DFT results

At the r²SCAN ΔSCF on r²SCAN+rVV10 geometries level, an O atom (in C6H19AlHfN3O2; bonded to H and Al; accepting an H bond from O) of the adsorbed product of the step Al-O-H* + Hf(NMe2)4 → Al-O-Hf(NMe2)3* + HNMe2 (earlier: AlMe3 monomer binds at O-H and loses Me as CH4, then H2O replaces the grafted group's Me with OH, releasing CH4 (twice)) on (101) surface of α-cristobalite SiO2 with a single-silanol density of 4.9 nm⁻² (coverage = 0.61/nm2) (remark: its lab check passed, but had no case like this; the product may have lower forms) shows a BE(O 1s) relative to E_vac of the surface prior to adsorption (single-line experimental calibration) of 537.93 eV, a ΔBE(O 1s) vs. the substrate peak of -0.04 eV, an O 1s core-level shift excluding final-state screening, relative to the same line of the substrate of -0.55 eV and a final-state contribution to the O 1s core-level shift relative to the substrate peak of 0.51 eV.